Computed values

## BaCa₄Zn (P4/mmm, #123)
OFR2 results
calculated E_g: 0.00 eV

## FeSc₂Si₂ (Immm, #71)
HSE06 results
calculated E_g: 0.00 eV

## Au3Ag8 (C2/m), (100) surface, 13.1 Å film
HISS results
calculated E_g: 0.00 eV

## MnAuAg (I4mm), (110) surface, 4.7 Å film
PBEsol results
calculated E_g: 0.00 eV